{"compound": "amorphous SiO2 with 4.1 OH/nm²", "system": "reaction O-H* + Mo(cht)(CO)3 → O-Mo(CO)3(cht·H)* (Mo(cht)(CO)3 = tricarbonyl(cycloheptatriene)molybdenum) at a full inhibitor layer of trimethoxy(propyl)silane (bound by Si(nPr)(OMe)3 + H* → SiC5H13O2* + CH4O; 2.8 per nm²), less one molecule per cell,, 1.45 nm² supercell, gas pressure 10 Pa", "method": "transition-state theory on optB88-vdW//r2SCAN+rVV10", "remark": "not checked against measurements; an unconfirmed saddle; one patch of a glass that a learned potential made; the product can fall back, so it assumes a further step that takes 1 s; the slab has a lower form; with estimated vibrations", "base-10 logarithm of the per-site net rate in s⁻¹ at 150 °C, assuming no competing reactions": -7.7, "base-10 logarithm of the per-site net rate in s⁻¹ at 250 °C, assuming no competing reactions": -8.8, "base-10 logarithm of the per-site net rate in s⁻¹ at 350 °C, assuming no competing reactions": -9.7}
{"compound": "Mo (110), bare", "system": "reaction MoCl5 → MoCl4* + Cl* at a full inhibitor layer of diethyl sulfide (bound by Et2S → C2H5S* + C2H5*; 2.6 per nm²), less one molecule per cell,, 1.54 nm² supercell, gas pressure 10 Pa", "method": "transition-state theory on rev-vdW-DF2//r2SCAN+rVV10", "remark": "not checked against measurements; an unconfirmed saddle; its electronic state is in doubt; the inhibitors move aside, over an unknown barrier; the product can fall back, so it assumes a further step that takes 1 s; the reference layer relaxed to a lower form; with estimated vibrations", "base-10 logarithm of the per-site net rate in s⁻¹ at 250 °C, assuming no competing reactions": 0.5, "base-10 logarithm of the per-site net rate in s⁻¹ at 400 °C, assuming no competing reactions": 0.4, "base-10 logarithm of the per-site net rate in s⁻¹ at 550 °C, assuming no competing reactions": 0.3}
{"compound": "Cu (111), bare", "system": "reaction 2 CH3S* → (CH3S)2 at a full inhibitor layer of methanethiol (bound by MeSH → CH3S* + ½ H2; 6.1 per nm²), surface cell area 1.48 nm²", "method": "transition-state theory on optB88-vdW//r2SCAN+rVV10", "remark": "r2SCAN+rVV10 missed its lab check on layers' densities and losses; with estimated vibrations", "base-10 logarithm of the per-site net rate in s⁻¹ at 150 °C, assuming no competing reactions": -8.7, "base-10 logarithm of the per-site net rate in s⁻¹ at 250 °C, assuming no competing reactions": -3.7, "base-10 logarithm of the per-site net rate in s⁻¹ at 350 °C, assuming no competing reactions": -0.4, "base-10 logarithm of the per-site net rate in s⁻¹ at 450 °C, assuming no competing reactions": 1.9}
{"compound": "Ru (0001), bare", "system": "reaction [C2H3O2]* + Ru(tmm)(CO)3 → [C2H3O2]Ru(tmm)(CO)2* + CO (Ru(tmm)(CO)3 = tricarbonyl(trimethylenemethane)ruthenium) at a full inhibitor layer of acetic acid (bound by AcOH → C2H3O2* + ½ H2; 7.6 per nm²), less one molecule per cell,, 1.57 nm² supercell, gas pressure 10 Pa", "method": "transition-state theory on r2SCAN+rVV10", "remark": "not checked against measurements; an unconfirmed saddle; with estimated vibrations", "base-10 logarithm of the per-site net rate in s⁻¹ at 150 °C, assuming no competing reactions": -24.7, "base-10 logarithm of the per-site net rate in s⁻¹ at 250 °C, assuming no competing reactions": -20.3, "base-10 logarithm of the per-site net rate in s⁻¹ at 350 °C, assuming no competing reactions": -17.2}